Simulation summary

Crystal  System  Functional  Remark  Transition-state energy relative to the separately adsorbed reactants [eV]
the reaction Rh(EtCp)(CO)2* + O* → Rh(EtCp)(CO)* + CO2* on Rh(111) precovered with 7.6 O per nm²  1.57 nm² cell  optB88-vdW//rev-vdW-DF2  the same calculation in rev-vdW-DF2 missed its lab check on clean surfaces' barriers; the layer rearranges into a higher form than its reference, and a lower one may exist; the layer has a lower arrangement that the search missed; the search may have missed a lower arrangement of the layer  0.95